| Crystal | Space group | Method | Result | measured |
|---|---|---|---|---|
| monoclinic ErMoO₄Cl | C2/m | r2SCAN+rVV10 | formation energy -2.79 eV per atom | - |
| triclinic ordered Ge₀.₅Si₂.₅N₄ | P-1 | r2SCAN meta-GGA | density 3.60 g/cm³; energy above competing phases 3 meV/atom; cohesive energy 5.76 eV/atom | - |
| rhombohedral Bi₂O₃ | R-3 | r2SCAN meta-GGA | calculated band gap 2.76 eV | Bi2O3 (phase not stated): band gap = 2.8 eV (n-type electrode) |
| monoclinic Nb₅SbSe₃ | Cm | HSE06 hybrid DFT | calculated band gap 0.00 eV | - |